Calculated properties

formula, space group, method, remark, formation enthalpy [eV per atom], lab value
CoIn2, P4/mmm, HSE06, -, 0.20, -
MgTiIrGa, No. 216, MACE-MPA-0 (machine-learned potential), -, -0.53, -
Mg3GeTe4, I-42m, r2SCAN, -, -0.71, -
orthorhombic perovskite BaPbO3, -, HSE06, -, -1.69, -
Li4AuNI2, No. 71, PET-MAD-S 1.6 (machine-learned potential), -, -0.89, -
Sc2InAl3As6, No. 6, r²SCAN+SOC, doubtful: it includes the strain energy of another functional's geometry, -0.64, -
α-As2Te3, C2/m, rVV10, -, 0.00, formation enthalpy -9 kcal/mol (298 K)
B2Al3N3P2, No. 160, HSE06, -, -0.51, -
YPdAl2, No. 63, PBEsol, -, -0.82, -
CaSc2Ru, P4/mmm, r2SCAN, -, -0.32, -
Ga4PAs2Sb, No. 38, rev-vdW-DF2, -, -0.25, -
PbZn4Te5, No. 44, r2SCAN, -, -0.47, -
Nb2Pt, No. 140, PET-OMat-S (machine-learned potential), -, -0.37, -
MgTeSe4, No. 13, LAK, doubtful: it includes the strain energy of another functional's geometry, -0.24, -
Zr2SSe3, No. 2, r2SCAN, doubtful: it includes the strain energy of another functional's geometry, -1.63, -
Mg6S5Se, No. 12, PBEsol, -, -1.45, -
Sr2Ag4Ga2SnSi, No. 5, optPBE-vdW, -, -0.29, -
HgIn2PbBr4, No. 12, r²SCAN+SOC, -, -0.82, -
VRh, No. 10, PBEsol, -, -0.40, -
Ba2Mg2TeSe3, No. 6, PBEsol, -, -1.46, -
Ti3C2, No. 164, r²SCAN+SOC, -, -0.90, -
Mg2PbHg3Se3Te3, No. 8, PET-MAD-S 1.6 (machine-learned potential), -, -0.62, -
Rb2BaSn2Te4, No. 12, LDA, doubtful: it includes the strain energy of another functional's geometry, -0.86, -
Mo2Ru4RhAl, No. 166, HSE06, -, -0.23, -